Relaxed structures from a DFT study of Si on P's site at the P core of the 90° Shockley partial in GaP (F-43m)

They can include metastable forms and reference structures, such as a clean host or a free molecule. Learned potentials proposed many of the starting structures, and made any amorphous part.

The defect in the dipole's cell (Ga288P287Si, charge -2, net moment 1 μB), relaxed in r2SCAN:
576
Lattice="18.8726 -18.9398 0.0166 21.1277 18.9398 -0.0294 0 0 15.4207" pbc="T T T"
Ga 21.843 -15.375 0.011
P 21.749 -13.012 0.009
Ga 17.303 -12.221 0.01
P 10.558 -9.855 0.017
P 17.277 -9.854 0.009
P 23.924 -9.835 0.004
Ga 19.509 -9.068 0.009
P 19.547 -6.705 0.011
P 26.166 -6.71 0.006
Ga 8.263 -5.874 0.015
Ga 15.101 -5.899 0.003
Ga 21.778 -5.91 0.01
Ga 28.386 -5.944 0.02
P 28.449 -3.583 0.014
P 8.174 -3.513 0.013
P 15.227 -3.539 0
P 21.902 -3.548 0.012
Ga 3.655 -2.752 0.011
Ga 17.499 -2.756 0.008
Ga 24.139 -2.752 0.007
P 17.832 -0.407 0.009
Ga 1.051 0.4 0.011
Ga 7.591 0.394 0.049
Ga 20.068 0.4 0
P 34.082 2.712 -0.005
P 20.34 2.757 0.004
P 13.811 2.886 -0.004
Ga 16.005 3.606 0.005
Ga 22.587 3.555 0.003
Ga 36.299 3.561 -0.016
P 16.075 5.947 0.008
P 22.687 5.92 0.002
P 29.429 5.872 0.025
Ga 18.28 6.72 0.001
Ga 24.93 6.699 0.005
Ga 31.675 6.688 -0.007
P 11.668 9.052 -0.007
P 18.297 9.073 0.001
P 24.957 9.07 -0.001
Ga 13.883 9.799 0.02
Ga 20.506 9.868 -0.006
Ga 27.193 9.865 0.006
P 20.465 12.228 -0.014
P 27.164 12.236 -0.009
Ga 16.049 12.943 -0.015
Ga 22.678 13.021 -0.015
P 22.567 15.382 -0.026
P 3.299 -0.398 0.066
Ga 29.422 3.478 0.067
P 13.862 12.134 0.052
Ga 30.684 -2.892 0.177
Ga 13.382 0.589 0.238
P 31.314 -0.599 0.68
Ga 11.159 0.587 1.296
P 33.354 -0.609 1.634
P 11.77 -3.426 1.789
P 10.551 2.832 1.828
P 16.323 -16.17 1.931
Ga 18.538 -15.369 1.938
P 18.429 -13.01 1.935
P 25.042 -12.978 1.915
Ga 13.91 -12.253 1.936
Ga 20.647 -12.22 1.935
P 13.91 -9.864 1.932
P 20.617 -9.859 1.934
P 27.219 -9.855 1.919
Ga 16.154 -9.067 1.938
Ga 22.832 -9.06 1.934
Ga 29.439 -9.125 1.932
Ga 9.439 -9.026 1.949
P 29.43 -6.794 1.942
P 16.196 -6.695 1.943
P 22.866 -6.703 1.935
P 9.449 -6.628 1.937
Ga 18.445 -5.912 1.94
Ga 25.087 -5.919 1.933
Ga 11.709 -5.813 1.874
P 25.191 -3.561 1.934
P 4.823 -3.526 1.946
P 18.574 -3.548 1.946
Ga 33.766 -2.93 1.914
Ga 14.123 -2.697 1.907
Ga 20.827 -2.748 1.937
P 21.144 -0.395 1.925
P 27.736 -0.44 1.896
Ga 23.419 0.398 1.89
Ga 37.765 0.41 1.893
P 4.071 2.766 1.921
P 17.044 2.757 1.931
P 23.704 2.756 1.922
Ga 32.828 3.43 1.919
Ga 25.994 3.511 1.928
Ga 6.24 3.615 1.89
Ga 19.26 3.553 1.933
Ga 12.715 3.671 1.901
P 32.794 5.84 1.913
P 19.363 5.915 1.929
P 26.057 5.893 1.927
P 12.764 5.997 1.927
Ga 8.369 6.748 1.876
Ga 14.981 6.713 1.937
Ga 21.584 6.713 1.929
P 14.988 9.053 1.95
P 21.615 9.078 1.924
P 28.334 9.069 1.935
Ga 17.189 9.843 1.93
Ga 23.841 9.872 1.924
P 17.151 12.195 1.925
P 23.811 12.24 1.916
Ga 19.345 13.001 1.916
Ga 26.039 13.048 1.921
P 19.237 15.359 1.901
Ga 21.426 16.169 1.901
P 21.116 18.531 1.905
Ga 31.638 -6.072 2.014
Ga 27.418 -2.796 1.951
Ga 7.056 -2.681 1.979
P 14.632 -0.383 1.98
Ga 4.447 0.41 1.978
Ga 16.83 0.394 1.957
P 30.496 2.662 2.035
Ga 28.312 6.673 1.96
P 31.616 -3.751 2.114
P 6.734 -0.325 2.1
Ga 29.946 0.344 2.319
P 11.312 -0.348 3.522
Ga 34.301 0.375 3.7
P 12.812 -6.632 3.834
Ga 10.754 -2.641 3.769
P 24.424 -0.402 3.844
P 36.608 -0.414 3.755
Ga 1.074 0.405 3.841
Ga 26.674 0.351 3.847
P 34.045 2.73 3.827
P 13.743 2.764 3.816
P 7.28 2.891 3.839
Ga 36.288 3.546 3.821
Ga 9.477 3.661 3.772
P 9.467 5.999 3.797
Ga 31.674 6.671 3.85
P 24.977 9.089 3.847
P 20.458 12.215 3.844
P 27.218 12.294 3.843
Ga 22.67 13.011 3.841
P 22.553 15.371 3.831
Ga 18.124 16.169 3.819
P 19.649 -16.173 3.864
Ga 21.854 -15.374 3.868
P 15.066 -13.026 3.859
P 21.747 -13.016 3.863
Ga 17.299 -12.23 3.861
Ga 23.951 -12.22 3.857
P 10.558 -9.867 3.87
P 17.279 -9.864 3.861
P 23.914 -9.868 3.86
Ga 19.51 -9.073 3.861
Ga 26.123 -9.093 3.852
Ga 12.79 -9.027 3.852
P 26.127 -6.755 3.863
P 19.552 -6.711 3.861
Ga 28.342 -6.037 3.869
Ga 15.079 -5.873 3.867
Ga 21.781 -5.909 3.861
Ga 8.336 -5.769 3.87
P 28.362 -3.72 3.876
P 21.906 -3.551 3.86
P 34.845 -3.625 3.868
P 15.176 -3.503 3.877
P 8.356 -3.355 3.874
Ga 3.633 -2.762 3.863
Ga 24.14 -2.755 3.864
Ga 17.47 -2.741 3.869
P 3.301 -0.403 3.863
P 17.818 -0.393 3.919
Ga 13.523 0.386 3.889
Ga 20.073 0.4 3.873
P 27.08 2.711 3.882
P 20.35 2.758 3.856
Ga 15.953 3.54 3.853
Ga 22.598 3.552 3.852
P 16.048 5.9 3.861
P 22.698 5.922 3.851
P 29.427 5.851 3.908
Ga 11.672 6.75 3.851
Ga 18.26 6.691 3.856
Ga 24.941 6.71 3.851
P 18.287 9.049 3.854
P 11.665 9.083 3.858
Ga 13.887 9.805 3.883
Ga 20.496 9.853 3.852
Ga 27.217 9.904 3.854
P 13.869 12.138 3.917
Ga 16.048 12.96 3.859
Ga 30.521 -2.903 4.03
Ga 29.404 3.448 3.968
Ga 7.728 0.585 4.099
P 30.068 -0.642 4.453
Ga 9.946 0.579 5.165
P 27.814 -0.516 5.686
P 33.479 -0.463 5.696
Ga 37.726 0.397 5.699
P 10.521 2.825 5.681
Ga 8.374 6.741 5.74
P 21.12 18.541 5.733
P 16.298 -16.178 5.781
Ga 18.522 -15.381 5.788
P 18.419 -13.018 5.791
P 25.041 -12.976 5.797
Ga 13.938 -12.221 5.787
Ga 20.639 -12.228 5.791
P 20.609 -9.866 5.791
P 27.223 -9.855 5.779
P 13.923 -9.844 5.777
Ga 16.164 -9.062 5.786
Ga 22.824 -9.067 5.785
Ga 29.437 -9.105 5.802
Ga 9.438 -9.031 5.796
P 29.431 -6.771 5.81
P 16.205 -6.696 5.782
P 22.854 -6.713 5.791
P 9.447 -6.633 5.795
Ga 18.451 -5.915 5.787
Ga 25.073 -5.933 5.791
Ga 11.704 -5.817 5.78
P 4.801 -3.553 5.783
P 18.579 -3.556 5.784
P 25.162 -3.585 5.799
P 11.757 -3.426 5.779
Ga 20.829 -2.754 5.786
Ga 27.369 -2.806 5.782
Ga 33.735 -2.829 5.783
Ga 7.018 -2.696 5.782
Ga 14.079 -2.678 5.825
P 21.14 -0.402 5.789
Ga 4.294 0.401 5.82
Ga 16.674 0.4 5.838
Ga 23.377 0.406 5.779
P 4.065 2.77 5.783
P 17.023 2.753 5.786
P 23.684 2.763 5.786
Ga 19.253 3.541 5.781
Ga 25.958 3.541 5.79
Ga 32.901 3.522 5.795
Ga 6.244 3.616 5.788
Ga 12.724 3.577 5.751
P 12.753 5.931 5.764
P 19.359 5.908 5.783
P 26.044 5.915 5.786
P 32.837 5.9 5.775
Ga 14.965 6.69 5.789
Ga 21.584 6.702 5.779
Ga 28.297 6.698 5.809
P 14.982 9.036 5.805
P 21.613 9.068 5.777
P 28.328 9.084 5.786
Ga 17.187 9.827 5.781
Ga 23.839 9.859 5.775
P 17.156 12.178 5.777
P 23.804 12.225 5.767
Ga 19.345 13.006 5.769
Ga 26.029 13.028 5.766
P 19.235 15.37 5.753
Ga 21.427 16.177 5.756
Ga 31.639 -6.032 5.858
P 31.608 -3.699 5.926
P 6.481 -0.381 5.856
P 14.379 -0.326 5.945
P 30.674 2.675 5.903
Ga 31.305 0.363 6.144
P 9.794 -0.372 7.372
Ga 10.4 -2.665 7.617
Ga 26.725 0.354 7.602
Ga 34.545 0.37 7.586
Ga 9.494 3.63 7.625
P 19.639 -16.175 7.718
Ga 21.843 -15.376 7.722
P 15.07 -13.013 7.718
P 21.749 -13.013 7.719
Ga 17.301 -12.222 7.72
Ga 23.945 -12.185 7.712
P 10.555 -9.859 7.726
P 17.275 -9.856 7.718
P 23.923 -9.836 7.714
Ga 12.797 -9.052 7.708
Ga 19.506 -9.07 7.718
Ga 26.14 -9.062 7.706
P 12.838 -6.672 7.687
P 19.542 -6.708 7.72
P 26.162 -6.713 7.717
Ga 8.264 -5.875 7.724
Ga 15.098 -5.901 7.712
Ga 21.771 -5.914 7.719
Ga 28.379 -5.946 7.734
P 21.887 -3.554 7.721
P 28.433 -3.591 7.731
P 34.837 -3.649 7.696
P 8.174 -3.514 7.722
P 15.224 -3.541 7.709
Ga 3.655 -2.752 7.721
Ga 17.495 -2.758 7.715
Ga 24.117 -2.75 7.716
P 17.824 -0.409 7.715
P 24.433 -0.403 7.697
P 36.752 -0.422 7.667
Ga 1.052 0.4 7.723
Ga 20.056 0.4 7.702
P 27.083 2.718 7.7
P 34.075 2.714 7.709
P 7.333 2.778 7.694
P 20.337 2.756 7.713
P 13.813 2.886 7.705
Ga 16.006 3.603 7.714
Ga 22.584 3.554 7.713
Ga 36.295 3.561 7.694
P 16.076 5.945 7.717
P 22.686 5.919 7.712
P 29.422 5.86 7.727
P 9.463 5.97 7.661
Ga 11.674 6.715 7.689
Ga 18.282 6.718 7.711
Ga 24.929 6.7 7.716
Ga 31.667 6.682 7.703
P 11.669 9.051 7.699
P 18.299 9.071 7.712
P 24.957 9.07 7.709
Ga 13.88 9.81 7.731
Ga 20.507 9.866 7.704
Ga 27.193 9.864 7.716
P 20.466 12.227 7.697
P 27.165 12.235 7.701
Ga 16.047 12.945 7.699
Ga 22.679 13.02 7.695
P 22.569 15.381 7.685
Ga 18.123 16.148 7.687
P 3.3 -0.398 7.776
Ga 7.592 0.394 7.759
Ga 29.395 3.458 7.776
P 13.854 12.149 7.766
Ga 30.653 -2.884 7.915
Ga 13.385 0.587 7.946
P 31.228 -0.583 8.406
Ga 11.161 0.586 9.005
P 33.299 -0.602 9.333
P 11.77 -3.427 9.499
P 10.552 2.831 9.537
P 16.321 -16.17 9.641
Ga 18.536 -15.37 9.647
P 18.427 -13.011 9.645
P 25.041 -12.98 9.625
Ga 13.907 -12.252 9.646
Ga 20.645 -12.223 9.645
P 13.908 -9.864 9.642
P 20.613 -9.863 9.643
P 27.218 -9.86 9.628
Ga 16.152 -9.069 9.648
Ga 22.828 -9.065 9.644
Ga 29.44 -9.135 9.639
P 29.429 -6.807 9.647
P 22.858 -6.71 9.644
P 9.449 -6.629 9.647
Ga 18.44 -5.915 9.649
Ga 25.077 -5.927 9.643
Ga 11.708 -5.813 9.584
P 25.169 -3.571 9.639
Ga 33.732 -2.922 9.627
Ga 20.812 -2.752 9.647
Ga 14.123 -2.698 9.617
P 21.091 -0.396 9.646
P 27.677 -0.446 9.574
Ga 23.341 0.405 9.61
Ga 37.765 0.41 9.604
P 4.071 2.765 9.631
P 17.043 2.755 9.642
P 23.689 2.758 9.639
Ga 32.813 3.434 9.629
Ga 25.982 3.519 9.642
Ga 6.24 3.613 9.6
Ga 19.26 3.551 9.644
Ga 12.716 3.67 9.611
P 32.791 5.844 9.623
P 19.363 5.913 9.64
P 26.051 5.899 9.642
P 12.764 5.997 9.636
Ga 8.368 6.744 9.585
Ga 14.982 6.713 9.644
Ga 21.585 6.712 9.64
P 21.615 9.077 9.635
P 28.334 9.065 9.643
Ga 17.189 9.843 9.64
Ga 23.841 9.872 9.635
P 17.15 12.195 9.636
P 23.812 12.24 9.627
Ga 19.345 13.001 9.626
Ga 26.04 13.047 9.631
P 19.238 15.359 9.612
Ga 21.427 16.168 9.611
P 21.116 18.53 9.615
Ga 9.438 -9.027 9.658
P 16.192 -6.696 9.653
Ga 31.628 -6.056 9.733
P 18.563 -3.552 9.656
P 4.825 -3.527 9.656
Ga 27.389 -2.802 9.659
Ga 7.057 -2.681 9.688
P 14.632 -0.383 9.691
Ga 4.449 0.409 9.688
Ga 16.831 0.392 9.669
P 30.485 2.671 9.732
Ga 28.312 6.667 9.667
P 14.987 9.053 9.656
P 6.735 -0.326 9.809
P 31.58 -3.734 9.856
Ga 29.865 0.366 10.098
P 11.313 -0.348 11.233
Ga 34.288 0.378 11.404
P 12.811 -6.631 11.544
Ga 10.755 -2.641 11.48
P 24.372 -0.407 11.544
P 36.6 -0.413 11.46
Ga 1.076 0.404 11.55
Ga 26.6 0.356 11.479
P 34.041 2.736 11.532
P 13.742 2.764 11.527
P 7.28 2.89 11.549
Ga 36.285 3.547 11.528
Ga 9.478 3.66 11.482
P 9.467 5.997 11.507
P 22.555 15.37 11.54
Ga 18.118 16.171 11.526
P 19.648 -16.175 11.573
Ga 21.852 -15.377 11.578
P 15.066 -13.024 11.569
P 21.744 -13.021 11.573
Ga 17.298 -12.23 11.571
Ga 23.948 -12.228 11.567
P 10.557 -9.863 11.58
P 17.277 -9.864 11.571
P 23.906 -9.879 11.569
Ga 19.507 -9.076 11.571
Ga 26.114 -9.111 11.561
Ga 12.79 -9.025 11.563
P 26.112 -6.778 11.569
P 19.547 -6.714 11.572
Ga 28.33 -6.08 11.572
Ga 15.079 -5.873 11.579
Ga 21.774 -5.915 11.57
Ga 8.336 -5.769 11.581
P 28.334 -3.777 11.564
P 21.891 -3.557 11.569
P 34.837 -3.619 11.571
P 15.175 -3.503 11.589
P 8.357 -3.355 11.584
Ga 3.635 -2.763 11.573
Ga 24.121 -2.764 11.564
Ga 17.467 -2.742 11.584
P 3.303 -0.404 11.572
P 17.807 -0.393 11.639
Ga 13.524 0.386 11.601
Ga 20.057 0.402 11.601
P 27.081 2.704 11.587
P 20.345 2.759 11.572
Ga 15.953 3.539 11.563
Ga 22.592 3.556 11.566
P 16.048 5.899 11.569
P 22.696 5.925 11.565
P 29.426 5.854 11.619
Ga 11.672 6.747 11.562
Ga 18.26 6.69 11.566
Ga 24.94 6.714 11.565
Ga 31.674 6.676 11.56
P 18.287 9.048 11.563
P 11.665 9.079 11.568
P 24.976 9.092 11.56
Ga 13.887 9.802 11.59
Ga 20.497 9.852 11.562
Ga 27.218 9.902 11.563
P 13.869 12.133 11.622
P 20.459 12.214 11.553
P 27.219 12.293 11.553
Ga 16.044 12.965 11.566
Ga 22.67 13.01 11.551
Ga 29.42 3.451 11.682
Ga 30.45 -2.878 11.772
Ga 7.728 0.584 11.809
Si 29.888 -0.603 12.327
Ga 9.946 0.579 12.875
P 27.77 -0.595 13.27
P 33.459 -0.458 13.396
Ga 37.727 0.398 13.402
P 10.52 2.825 13.393
P 21.121 18.541 13.44
P 16.297 -16.178 13.489
Ga 18.521 -15.382 13.497
P 18.418 -13.019 13.501
P 25.04 -12.979 13.508
Ga 13.946 -12.21 13.497
Ga 20.638 -12.231 13.501
P 20.605 -9.87 13.501
P 27.221 -9.86 13.489
P 13.927 -9.836 13.488
Ga 16.168 -9.057 13.497
Ga 22.82 -9.075 13.495
Ga 29.437 -9.111 13.514
Ga 9.438 -9.029 13.507
P 29.432 -6.78 13.518
P 16.208 -6.693 13.493
P 22.845 -6.723 13.5
P 9.448 -6.632 13.507
Ga 25.063 -5.957 13.498
Ga 18.454 -5.913 13.499
Ga 11.705 -5.816 13.491
P 4.801 -3.553 13.493
P 18.582 -3.554 13.498
P 25.134 -3.611 13.501
P 11.757 -3.425 13.49
Ga 27.345 -2.896 13.468
Ga 20.832 -2.753 13.501
Ga 33.724 -2.826 13.483
Ga 7.019 -2.696 13.493
Ga 14.079 -2.677 13.538
P 21.149 -0.401 13.51
Ga 4.294 0.4 13.53
Ga 23.388 0.408 13.497
P 4.064 2.768 13.493
P 17.021 2.754 13.5
P 23.687 2.765 13.498
Ga 19.251 3.543 13.495
Ga 25.962 3.539 13.49
Ga 32.918 3.545 13.506
Ga 6.243 3.614 13.499
Ga 12.723 3.577 13.462
P 12.752 5.932 13.476
P 19.358 5.909 13.495
P 26.047 5.914 13.497
P 32.848 5.918 13.484
Ga 8.373 6.738 13.451
Ga 14.965 6.688 13.498
Ga 21.582 6.704 13.492
Ga 28.3 6.698 13.52
P 14.983 9.032 13.511
P 21.612 9.07 13.489
P 28.329 9.084 13.498
Ga 17.186 9.827 13.489
Ga 23.839 9.861 13.487
P 17.156 12.178 13.482
P 23.804 12.226 13.478
Ga 19.345 13.006 13.477
Ga 26.03 13.027 13.476
P 19.236 15.369 13.457
Ga 21.428 16.177 13.464
Ga 31.644 -6.048 13.566
P 31.608 -3.724 13.615
P 6.481 -0.381 13.567
Ga 16.671 0.402 13.557
P 30.702 2.715 13.628
P 14.376 -0.325 13.66
Ga 31.293 0.385 13.905
P 9.793 -0.372 15.083
Ga 10.4 -2.665 15.328
Ga 26.85 0.36 15.309
Ga 34.555 0.367 15.277
Ga 9.493 3.63 15.337
P 19.639 -16.175 15.428
P 15.073 -13.011 15.428
Ga 23.946 -12.184 15.423
Ga 26.142 -9.061 15.416
Ga 12.8 -9.048 15.419
P 12.841 -6.67 15.399
P 34.843 -3.651 15.392
P 24.533 -0.404 15.374
P 36.762 -0.423 15.37
P 27.114 2.724 15.394
P 7.332 2.778 15.405
P 9.462 5.97 15.373
Ga 11.673 6.716 15.402
Ga 18.128 16.148 15.39
